Computed values

Within LDA, a (100)-oriented HfNiGeSi surface (#31) (d_slab = 5.8 Å) (remark: doubtful: it includes the strain energy of another functional's geometry) is found to have a surface formation energy of 1.62 J m⁻².

Within LDA, a (100)-oriented ordered Ge0.5Si0.5O2 surface (#113) (d_slab = 6.5 Å) is found to have a surface formation energy of 1.49 J m⁻².

a (001)-oriented B20 MnSi surface (#198) (d_slab = 8.9 Å) was studied in r2SCAN (remark: doubtful: it includes the strain energy of another functional's geometry), where its surface formation energy equals 1.83 J m⁻².

Within PBEsol, a (0001)-oriented Li5Sn2 surface (#166) (d_slab = 6.6 Å) is found to have a surface formation energy of 0.76 J m⁻².

The (110) surface of AlB2P3 (Cmc21) (10.3 Å film) was studied in LDA (remark: doubtful: it includes the strain energy of another functional's geometry), where its surface formation energy equals 1.35 J m⁻².

Experimentally, Co (β (HCP), P63/mmc) has a mean surface energy of 2.1 J/m². Within LDA, a (0001)-oriented hcp Co surface (#194) (d_slab = 11.9 Å) (remark: doubtful: it includes the strain energy of another functional's geometry) is found to have a surface formation energy of 3.46 J m⁻².

a (010)-oriented HfZrCN surface (#11) (d_slab = 4.9 Å) was studied in PBEsol, where its surface formation energy equals 3.51 J m⁻².

Within PBEsol, a (11-20)-oriented B2AsSb surface (#156) (d_slab = 5.3 Å) (remark: doubtful: it includes the strain energy of another functional's geometry) is found to have a surface formation energy of 1.21 J m⁻².

Within LDA, the (110) surface of PtNi3Al4 (P4/mmm) (6.1 Å film) (remark: doubtful: it includes the strain energy of another functional's geometry) is found to have a surface formation energy of 1.93 J m⁻².

Within PET-OMat-S (machine-learned potential), the (100) surface of TiWO5 (Pmn21) (3.8 Å film) is found to have a surface formation energy of 0.43 J m⁻².

a (11-20)-oriented CuPt-ordered In0.5Ga0.5As surface (#160) (d_slab = 6.3 Å) was studied in MACE-MPA-0 (machine-learned potential), where its surface formation energy equals 0.48 J m⁻².

The (010) surface of Ir3Rh (C2/m) (8.1 Å film) was studied in r2SCAN (remark: doubtful: it includes the strain energy of another functional's geometry), where its surface formation energy equals 3.04 J m⁻².